DFT results

formula & symmetry & case & method & remark & result \\
\hline
HfCoGe & Pnma & +2.4% biaxial strain in the (001) plane, other dimensions held & MACE-MPA-0 (machine-learned potential) & - & energy difference ΔE with respect to the unstrained lattice 18.52 meV atom⁻¹; average in-plane stress (tensile positive) 7.599 GPa \\
RhCo$_3$ & Imm2 & - & DFT (r2SCAN) & - & net magnetic moment μ 1.58 Bohr magnetons per atom \\
ZnB2SiO6 & R-3 & - & hybrid DFT (HSE06) & - & computed lowest direct bandgap 7.343 eV \\
ZrSnSe$_2$S$_2$ & P$\bar{4}$ & - & DFT (r2SCAN) & - & computed lowest direct bandgap 1.469 eV \\
Ga$_2$Si$_4$O$_{11}$ & P$\bar{1}$ & - & MACE-MPA-0+D3(BJ) (machine-learned potential) & - & E$_f$ -2.66 eV atom⁻¹ \\
Rh$_2$NiPtAl$_4$ & Amm2 & P = 10 GPa & DFT (r2SCAN) & - & cell volume per atom 12.7 A^3/atom \\
ZrRu$_5$Si$_4$ & P4/mmm & - & SOGGA & - & E$_f$ -0.73 eV atom⁻¹ \\
CS2 & Pbcn & at 1.5 GPa & HSE06+D3 & - & computed lowest direct bandgap 3.659 eV; directionally averaged hole effective mass (harmonic mean) 0.864 mₑ \\
Mo$_4$Te$_7$Se & Cm & -3.6% equibiaxial strain in (100), other strain components zero & DFT (r2SCAN) & doubtful & directionally averaged hole effective mass (harmonic mean) 0.809 mₑ \\
Mn$_2$PbAl & P4/mmm & - & MACE-MPA-0 (machine-learned potential) & doubtful: it relaxed to a cell whose proportions differ from the given one's by over 8% & B$_0$ 69 GPa \\
Ba$_3$Ga$_2$Ge$_2$ & Immm & (001) plane strained biaxially by +2.4% & DFT (PBEsol) & - & DOS within ~0.2 eV of E$_F$ 0.395 states/eV per atom; energy difference ΔE with respect to the unstrained lattice 7.708 meV atom⁻¹; average in-plane stress (tensile positive) 1.680 GPa \\
NbMo$_{15}$ & Pm$\bar{3}$m & - & hybrid DFT (HSE06) & - & E$_f$ -0.03 eV atom⁻¹ \\
Sc$_2$Ti$_3$N$_4$ & P$\bar{3}$m1 & lattice parameters set to Sc$_2$Zr$_3$N$_4$ values & vdW-DF3-opt1 & doubtful & DOS within ~0.2 eV of E$_F$ 0.549 states/eV per atom \\
NbWAl$_6$ & Cmmm & - & PET-OMAD-S (machine-learned potential) & without LO-TO splitting & highest Γ-point phonon frequency 404 1/cm \\
Cs2AgGeBr5Cl & I4mm & on the lattice of Cs2AgPbBr5Cl & PET-OMAD-S (machine-learned potential) & - & C$_{11}$ 24.59 GPa; C$_{12}$ 8.21 GPa; C$_{13}$ 12.86 GPa; C$_{33}$ -6.31 GPa; C$_{44}$ 9.16 GPa \\
Ga$_2$AlBP$_3$Sb & P3m1 & (0001) plane strained biaxially by -0.75% & r2SCAN-L & - & DOS within ~0.2 eV of E$_F$ 0.141 states/eV per atom \\